First-principles data

- SiO₂(101) surface (α-cristobalite) bearing 4.9 OH/nm² as single silanols, reaction O-V(NMe2)3* + H2O → O-V(NMe2)2(OH)* + HNMe2 (co-reactant's ligand exchange; following O-H* + V(NMe2)4 → O-V(NMe2)3* + HNMe2; the grafted V is bonded to one O of the surface), 1.63 nm² cell: r2SCAN+rVV10 (remark: not checked against measurements; the reference surface isn't in its lowest form; the reference surface relaxed to a lower form) adsorption energy of the reactant before it reacts (negative values mean binding) -0.62 eV, E(separated products) − E(separated reactants) -0.19 eV, reaction energy at the most stable site found, from separated reactants to separated products -0.40 eV, product-complex energy relative to the separated reactants (products adsorbed, not yet desorbed) -0.91 eV, desorption energy of the volatile product 0.73 eV